Simulation summary

When Zr2Hg3In3 (Pmmm) is calculated with r²SCAN+rVV10, the shear elastic modulus is 48 GPa and the tensile modulus is 123 GPa.